First-principles data

| Crystal | Case | Method | Remark | ΔE_removal at the most favorable site found, with any ligands drawn from the surface [eV] |
|---|---|---|---|---|
| bare 2×2-reconstructed Si(111) containing adatoms and rest atoms, following fluorine adsorption to 11.7 × 10¹⁴ cm⁻² | removal of one surface atom as SiF4(g), cell area 1.53 nm² | RPBE//r2SCAN+rVV10 | not checked against measurements; a rebuilt layer, which a real surface needn't reach; an upper bound | 1.34 |
| (010)-oriented NiSi (Pnma axes, b shortest) with 14.2 bromine atoms per square nanometer adsorbed on its previously bare surface | removal of one surface atom as SiBr4(g), cell area 1.13 nm² | rev-vdW-DF2//r2SCAN+rVV10 | not checked against measurements; a rebuilt layer, which a real surface needn't reach; an upper bound; the starting surface has a lower form | 0.54 |
| hydroxylated α-Al2O3(1-102), with 4.1 terminal OH and 4.1 bridging OH per nm², after replacing 8.2 OH per nm² by Cl | removal of one surface atom as AlCl3(g), cell area 1.22 nm² | rev-vdW-DF2//r2SCAN+rVV10 | not checked against measurements; a rebuilt layer, which a real surface needn't reach; an upper bound; the starting surface has a lower form | 3.46 |
| AlN(0001) with 75% of the surface Al atoms terminated by OH and 25% by H₂O, after adsorption of 4.0 HF/nm² | removal of one surface atom as NH3(g), cell area 1.00 nm² | rev-vdW-DF2//r2SCAN+rVV10 | not checked against measurements; a rebuilt layer, which a real surface needn't reach; an upper bound; the polar slab has an unscreened field; the starting surface has a lower form | 2.05 |
| initially bare diamond(100), with symmetric dimers (2×1), after adsorbing 1.0 HCl per nm² | removal of one surface atom as CCl(g), cell area 1.01 nm² | RPBE//r2SCAN+rVV10 | not checked against measurements; an upper bound; its electronic state is in doubt; r2SCAN+rVV10's magnetism here may be an artefact | 7.72 |
| initially clean (100) surface of cubic TaN after 5.2 N per nm² were each replaced by 3 Cl | removal of one surface atom as TaCl5(g), cell area 0.77 nm² | r2SCAN+rVV10 | not checked against measurements; a rebuilt layer, which a real surface needn't reach; an upper bound; r2SCAN+rVV10's magnetism here may be an artefact; the slab may be too thin; the starting surface has a lower form | 8.98 |
| GaAs(110) + 5.9 F/nm² (adsorbed on the bare surface) | removal of one surface atom as GaF(g), cell area 1.35 nm² | HSE06//r2SCAN+rVV10 | not checked against measurements; a rebuilt layer, which a real surface needn't reach; an upper bound | 2.23 |